Simulation summary

Task: estimate the r2SCAN+U result for dicesium hexachloroplutonate (Fm-3m, no. 225).
Answer: computed least direct gap 1.70 eV and computed band gap with spin-orbit coupling 1.57 eV